{"compound": "clean Cu(111) vs. amorphous HfO2 with 6.7 OH/nm²", "system": "initial uptake of tetrakis(tert-butoxo)hafnium with no inhibitor, 10 Pa precursor partial pressure", "method": "transition-state theory on optB88-vdW//r2SCAN+rVV10 (no better than guessing on published processes)", "remark": "r2SCAN+rVV10 missed its lab check on sticking probabilities; first steps on ideal surfaces, not a film's selectivity; one patch of a glass that a learned potential made; the limits are for a further step that takes 1 s or no time; this approach missed its lab check on selectivity", "lower limit of log10 of the uptake rate on Cu(111) over that on HfO2 (250 °C)": -4.0, "lower limit of log10 of the uptake rate on Cu(111) over that on HfO2 (350 °C)": -6.5, "upper limit of log10 of the uptake rate on Cu(111) over that on HfO2 (250 °C)": -1.0, "upper limit of log10 of the uptake rate on Cu(111) over that on HfO2 (350 °C)": -2.1}